transition-state theory on r2SCAN+rVV10 gives the reaction Si-O + NH3 → Si-NH2 + H-O of one molecule with one Si-O bond in Zn2SiO4 glass (one site chosen for a low-lying TS, bond length 1.6 Å, attacked Si neighbors: 4 O, leaving O neighbors: 1 Si + 1 Zn, Si–O–Zn angle: 109°) (remark: not checked against measurements; a learned potential made the glass; other bonds change too; may be several orders of magnitude too high; the search is unsure in glasses with a metal; includes the molecule's move from another atom, where it may react more easily; leaves out any barrier to the bond's final parting; no tunnelling or back reaction) a log10 of the rate constant in s⁻¹ (once the molecule is beside the bond, 25 °C) of -4.7.

harmonic transition-state theory on r2SCAN+rVV10//rev-vdW-DF2 gives the elementary step AlCl3* → AlCl2* + Cl* on RuAl(100) (Al termination) with acac pre-adsorbed at 2.5 per nm² (1.61 nm² cell, acac: acetylacetonate) (remark: the same calculation in rev-vdW-DF2 missed its lab check on clean surfaces' barriers; the saddle has no imaginary mode on a rigid slab; any barrier to entering the layer is left out; may be too fast, as any rise to the separated fragments isn't counted) a log10 of the reaction probability per collision from the gas (300 °C, if the layer doesn't block it) of 0.0.

DFT (PBEsol) predicts that anti-site disordering in cubic CoSi (P213) (S = 0.75, where S = 1 is full order and S = 0 a random alloy, magnetic moments started ferromagnetic) has a density of 6.59 g/cm³ and a volume change from the perfect crystal with as many sites (uncertain by 0.5 points or more) of 4.0 %.

ωB97X-D3(BJ) gives the vapor-phase oxidative addition (OA) step RhH(PF3)3 + HCl → RhH2Cl(PF3)3 a Hirshfeld charge on the Rh in the first reactant of -0.06 e, a Cl-H distance (reacting bond in the second reactant) of 1.28 Å, a Cl-H Mayer bond order (reacting bond in the second reactant) of 0.99 and a Hirshfeld charge on the Cl in the second reactant of -0.13 e.

B3LYP-D4/C-PCM with no outer waters gives Cd(C2O4)(OH)(H2O)2⁻ (aq) (distorted trigonal bipyramidal, singlet, ligand bound by 2 carboxyl O; ligand, in any protonation state: oxalate) a highest harmonic wavenumber of 3830 cm-1.

RPBE gives the Ni impurity in a Σ3 [1-10](112) symmetric tilt boundary of FCC Al (solute coverage of 1.28 nm⁻²) (remark: the same calculation in r2SCAN missed its lab check) a segregation energy from its most stable site in bulk Al (negative if bound) (most stable site) of -0.56 eV.

LAK on r2SCAN geometries gives an O atom (bonded to 1 Ga and 2 Zn; 3.27 Å from the defect) at an O vacancy holding one H (charge -1; as H on metal; the missing O was bonded to 4 Zn; nearest metals Zn at 1.7 Å, Zn at 2.0 Å, Zn at 2.3 Å, Zn at 2.7 Å and Zn at 3.3 Å) in amorphous Ga-Zn-O with Ga:Zn = 1:2 (remark: such values missed their lab check; a learned potential made the glass; it may ionize in a larger cell; metals trap two of the electrons, and in HSE06 such forms are almost never as stable as charge +1; includes a lasting rearrangement of the glass) a quadrupole coupling C_Q of ¹⁷O of 5.05 MHz.

r2SCAN+rVV10 predicts that the band of the O-H stretch of hydrogen-bonded OH bonded to Si (the lower in wavenumber of 2 such; one mode per cell) at the reacting site after the step O-H* + SiMe3(OEt) → O-SiMe2(OEt)* + CH4 on hydroxylated α-cristobalite SiO2(101) (single silanols, 4.9 OH/nm²) (in-plane cell area of 1.6 nm²) (remark: the product may have lower forms) has a mean length of the stretching bonds of 0.979 Å, a Cartesian force constant between the bond's two atoms (along the bond) of 41.0 eV/Å² and a hydrogen-bond length from H to O of 1.83 Å.

HISS predicts that O on C's site with added H near the interface of nitrided SiO2 on the polar faces of 4H-SiC (interface 1, nitrided SiO2 against the Si face ((0001)) of 4H-SiC, 0.9 Å into the 4H-SiC) (remark: one site in one model; not checked against measurements) has a passivation reaction energy (negative if exothermic) exchanging atoms with H2 molecules (Fermi level at mid-gap of 4H-SiC) of -0.19 eV.

r2SCAN on PBEsol geometries gives randomly distributed Si vacancies in orthorhombic Ni2Si (Pnma) (36% of Si sites or 12.0 defects per 100 total sites, initial magnetic moments parallel) (remark: the lattice partly rebuilt itself on relaxing; not fully relaxed; this functional tends to overestimate metals' moments) a density of states at the Fermi level of 0.65 states/(eV atom).

DFT (LDA) predicts that B3-type GaN with cation-site occupancies of 4.17% Zn and 4.17% Ge (fully relaxed, single Ga44Zn2Ge2N48 SQS) (remark: not checked against measurements) has an energy relative to the wurtzite phase of 16.2 meV per formula unit.

RPBE//rev-vdW-DF2 gives Ta(NH3)Cp(CO)3 adsorbed on N-terminated ε-TaN(10-11) (remark: the same calculation in rev-vdW-DF2 missed its lab check; some starts fell apart, so it may be short-lived) a formation energy (against Ta(s), CH4(g), H2O(g), NH3(g) and H2(g)) of 10.47 eV.